DFT results

crystal; space group; system; functional; remark; result
rutile (titanium dioxide); -; Mo in an interstitial position (Mo_i); HSE; "the guest may have taken a host atom's site; this charge state isn't settled"; distance between Mo and its nearest neighbor O in the +5 charge state 1.79 Å
ZrO2 (zirconia); Pca2_1, orthorhombic; substitutional Mo impurity at the Zr site (MoZr); HSE; -; "distance between Mo and its nearest neighbor O in the -1 charge state 2.06 Å; off-center displacement of Mo (charge state -1) 0.28 Å; distance between Mo and its nearest neighbor O in the -2 charge state 2.08 Å; off-center displacement of Mo (charge state -2) 0.46 Å; distance between Mo and its nearest neighbor O in the -3 charge state 2.06 Å; off-center displacement of Mo (charge state -3) 0.64 Å"